First-principles data

r2SCAN meta-GGA predicts that orthorhombic Ba2AlP2 (space group Cmc21) has a volume of 30.6 Å³/atom.

PET-OMat-S (machine-learned potential) gives cubic Mo2AuSe4 (space group Fd-3m) (remark: not the ground state) a volume of 23.0 Å³/atom.

HSE06 hybrid DFT gives monoclinic La2Sc4As2S (space group Cm) a volume of 24.1 Å³/atom.

SevenNet-l3i5 (machine-learned potential) predicts that tetragonal PtRhNiAl3 (space group P4mm) (-2.4% [110] uniaxial strain) has a volume of 13.5 Å³/atom.

PET-OMat-S (machine-learned potential) gives SrTiF6 (space group Fm-3m) a volume of 20.2 Å³/atom.

r2SCAN meta-GGA gives antifluorite Mg2C (+1% [111] uniaxial strain) a volume of 13.3 Å³/atom.

r2SCAN meta-GGA predicts that tetragonal Mg2BeZn2Te5 (space group I-4m2) has a volume of 29.2 Å³/atom.

vdW-DF-C09 gives cubic CoIr3 (space group Pm-3m) ((001) in-plane biaxial strain of -1.2%) a volume of 13.1 Å³/atom.

HSE06 hybrid DFT predicts that YAl5As5Se (space group P1) has a volume of 19.4 Å³/atom.

HSE06 hybrid DFT predicts that monoclinic Cd5HgS3TeSe2 (space group Cm) ((001) in-plane biaxial strain of -1.6%) has a volume of 27.9 Å³/atom.

HSEsol gives tetragonal Gd3S2F4 (space group I4/mmm) (+1.5% [001] uniaxial strain) a volume of 16.2 Å³/atom.

r²SCAN+D4 predicts that monoclinic C4Br2F6Te (space group C2/c) has a volume of 18.4 Å³/atom.